Compound & Symmetry & Case & Functional & Remark & Result \\
\hline
BaPbTi2O6 & Pmm2 & fixed BaPbZr2O6 cell & DFT (PBEsol) & - & hole conductivity effective mass (directional harmonic mean) 1.256 m0 \\
SnSiC2 & P3m1 & ordering with P3m1 symmetry, 38% of pairs unlike & r2SCAN+rVV10 & - & hole conductivity effective mass (directional harmonic mean) 0.492 m0 \\
In3GaTeSe3 & P3m1 & - & PBE+D3(BJ) & - & hole conductivity effective mass (directional harmonic mean) 0.109 m0 \\
MgSn3Zn2O6 & P3m1 & - & r2SCAN meta-GGA & - & hole conductivity effective mass (directional harmonic mean) 1.105 m0 \\
In6Al2P7As & P3m1 & on the lattice of Ga6Al2P7As & r2SCAN meta-GGA & - & hole conductivity effective mass (directional harmonic mean) 0.361 m0 \\
spinel CdY2Se4 & Fd-3m & shear strain of +2.25% between the [110] and [001] directions & GLLB-SC & - & hole conductivity effective mass (directional harmonic mean) 0.460 m0 \\
MgCd2ZnO4 & P3m1 & - & revPBE & - & hole conductivity effective mass (directional harmonic mean) 0.410 m0 \\
KScTi2O6 & P4/mmm & - & r2SCAN meta-GGA & - & hole conductivity effective mass (directional harmonic mean) 1.399 m0 \\
HfZr3O8 & Pmm2 & (001) in-plane biaxial strain of -1% & DFT (PBEsol) & doubtful & hole conductivity effective mass (directional harmonic mean) 1.181 m0 \\
Ge2SiN4 & R3m & (0001) in-plane biaxial strain of -1.5% & DFT (PBE) & - & hole conductivity effective mass (directional harmonic mean) 0.699 m0; mean biaxial stress (tension positive) -9.927 GPa \\
Lu2YAlO6 & I4/m & fixed Lu2ScAlO6 cell & DFT (PBEsol) & doubtful & hole conductivity effective mass (directional harmonic mean) 1.689 m0 \\
SrPbSn2O6 & P4/mmm & - & r2SCAN meta-GGA & doubtful & hole conductivity effective mass (directional harmonic mean) 1.367 m0 \\
PbGeO2 & P4/nmm & - & rVV10 & doubtful & hole conductivity effective mass (directional harmonic mean) 1.712 m0 \\
magnesium selenide & P6_3mc & shear strain of +2.4% between the [11-20] and [1-100] directions & DFT (PBE) & - & hole conductivity effective mass (directional harmonic mean) 0.785 m0; elastic strain energy 0.821 meV/atom; shear stress component 0.412 GPa \\
AlPN2 & - & freestanding sheet & PBE+D4 & doubtful & hole conductivity effective mass (directional harmonic mean) 1.832 m0 \\
In4GaP5 & Imm2 & uniaxially strained by +1.5% along [001] & DFT (PBEsol) & - & hole conductivity effective mass (directional harmonic mean) 0.125 m0; elastic strain energy 1.071 meV/atom; uniaxial stress (+ tensile, − compressive) 0.974 GPa \\